Simulation summary

[r2SCAN] Sr2Ag4InSn3 (P-4m2, tetragonal): stiffness coefficient c11 = 83.6 GPa, stiffness coefficient c12 = 31.1 GPa, stiffness coefficient c13 = 50.7 GPa, stiffness coefficient c33 = 84.7 GPa, stiffness coefficient c44 = 19.2 GPa, stiffness coefficient c66 = 20.7 GPa